Computed values

According to hybrid DFT (HSE06), CdCN2 in #122 has a calculated direct band gap of 4.08 eV and a calculated band gap with SOC of 3.77 eV.

According to hybrid DFT (HSE06), Ge2BAs in I-42d has a calculated direct band gap of 0.75 eV and a calculated band gap with SOC of 0.57 eV.

According to hybrid DFT (HSE06), Li2KBO3 in #62 has a calculated direct band gap of 5.97 eV.

According to hybrid DFT (HSE06), NaCsTe in #129 has a calculated direct band gap of 2.99 eV.